First-principles data

CaIrO3-type Al2O3 [Cmcm], at 6 GPa | AM05 | theoretical minimum vertical band gap 4.857 eV [expt.: Al2O3 (α, R-3c) at ambient pressure: band gap = 8.7 eV (single crystal)]
K$_{4}$OBr$_{2}$ [I4/mmm, tetragonal], +2% uniaxial strain along [110] | DFT (PBEsol) (remark: doubtful) | hole effective mass m$_{h}$* harmonically averaged over directions 1.453 m_0